HSE06 hybrid DFT gives Ge replacing Bi in rhombohedral AmBi [R-3m] (1 in every 14 substituted) a density of states within about 0.4 eV of the Fermi level of 0.768 states/eV per atom, a net spin moment of the cell of 0.000 μB and a largest spin moment on one atom of 6.518 μB.
DFT (PBEsol) gives P replacing N in hexagonal Ni3N [P6322] (25% P substitution) a density of states within about 0.4 eV of the Fermi level of 0.674 states/eV per atom.